Calculated properties

one-shot HSE06 on r2SCAN+rVV10 orbitals and geometries gives the 5-cation-layer free-standing (111) slab of cubic P-43m HfO<sub>2</sub> (at +3% biaxial strain, bare, held to its symmetry) (remark: not checked against measurements; keeps its phase only while its symmetry is held; the k-mesh can miss a band edge) a χ (bulk CBM, P⁺ surface) of 2.14 eV and an electron affinity of the P− face measured from the bulk E<sub>C</sub> of 2.10 eV.
r2SCAN+rVV10 gives an unsupported 6-cation-layer ZrO<sub>2</sub> (100) slab cleaved from the antipolar Pbca phase (indexed on a 10.1 × 5.3 × 5.1 Å cell, with 2 NH3 taken up on each face per 27 Å² cell) (remark: not checked against measurements; the lowest empty level may be a vacuum state; sensitive to the arrangement of H; the k-mesh can miss a band edge) an E<sub>vac</sub> − E<sub>CBM</sub> averaged over both faces of 0.46 eV and a calculated band gap E<sub>g</sub> (counting any surface states) of 4.2 eV.
HSE06 on r2SCAN+rVV10 geometries predicts that a vacuum-separated Hf<sub>0.5</sub>Zr<sub>0.5</sub>O<sub>2</sub> (110) slab containing 8 cation planes and constructed from the non-centrosymmetric orthorhombic structure (space group Pca2_1) (polar axis c, Hf and Zr in alternate planes, at -3% biaxial strain, bare) (remark: not checked against measurements; it may have no barrier to the lower form; only metastable; the k-mesh can miss a band edge) has an electron affinity (EA) based on the bulk conduction band edge, averaged over the top and bottom surfaces of 1.02 eV.
one-shot HSE06 on r2SCAN+rVV10 orbitals and geometries gives a free-standing rock-salt (Fm-3m) MgO(100) slab with 8 cation layers (2×2 cell, with 4 HF taken up on each face per 35 Å² cell) (remark: not checked against measurements; it may have no barrier to the lower form; sensitive to the arrangement of H; only metastable; the k-mesh can miss a band edge) an electron affinity (E<sub>vac</sub> − bulk E<sub>C</sub>), higher-E<sub>vac</sub> face of 2.90 eV and a bulk-referenced electron affinity (lower-vacuum-level side) of 0.53 eV.
one-shot HSE06 on r2SCAN+rVV10 orbitals and geometries gives a free-standing (110) film of 4 cation layers cut from rutile (P42/mnm) SnO2 (2×1 cell, with 1 NH3 taken up on each face per 43 Å² cell) (remark: not checked against measurements; sensitive to the arrangement of H; a one-shot gap may be too wide; the k-mesh can miss a band edge) an electron affinity (EA) based on the bulk conduction band edge, averaged over the top and bottom surfaces of 4.34 eV.
r2SCAN+rVV10 predicts that an isolated GeO<sub>2</sub>(110) slab of 5 cation planes built from the α-PbO<sub>2</sub>-like Pbcn phase (indexed on a 4.3 × 5.3 × 4.8 Å cell, bare) (remark: not checked against measurements; the k-mesh can miss a band edge) has an electron affinity (EA) based on the bulk conduction band edge, averaged over the top and bottom surfaces of 5.55 eV.
r2SCAN+rVV10 gives an unsupported (11-20) nanosheet of 6 cation layers taken from the wurtzite polymorph of ZnO (P6_3mc) (bare) (remark: not checked against measurements; the k-mesh can miss a band edge) an electron affinity (EA) based on the bulk conduction band edge, averaged over the top and bottom surfaces of 5.12 eV.
r2SCAN+rVV10 gives a free-standing (100)-cut slab of Pbca TiO<sub>2</sub> (brookite) containing 6 layers of metal atoms (indexed on a 9.2 × 5.4 × 5.1 Å cell, with 1 × (O replaced by 2 Cl) on each face per 28 Å² cell) (remark: not checked against measurements; the k-mesh can miss a band edge) an electron affinity (EA) based on the bulk conduction band edge, averaged over the top and bottom surfaces of 5.87 eV.